Simulation summary

At the PBEsol interface line-up with HSE06 oxide band edges level, HfN on 2.5 nm HfO2 and 0.5 nm SiO2, oxygen plane with 3 C, contact plane with 2 Ta and 2 W, second plane with 1 C shows an effective WF of 4.61 eV. At the PBEsol interface line-up with HSE06 oxide band edges level, WC/2.8 nm HfO$_2$/0.4 nm SiO$_2$ (O plane: 1 N, contact plane: 2 Mo + 2 Pt) shows an effective WF of 4.98 eV. At the PBEsol interface line-up with HSE06 oxide band edges level, MoC on 2.2 nm HfO2 and 1 nm SiO2, cap plane with 2 Sc, contact plane with 3 Ta and 1 Ti shows an effective WF of 4.05 eV. At the PBEsol interface line-up with HSE06 oxide band edges level, the TiN/HfO$_2$ (2.8 nm)/SiO$_2$ (0.4 nm) stack with 1 Sc in the cap plane, 3 N in the O plane and 4 Re in the contact plane shows an effective WF of 4.64 eV.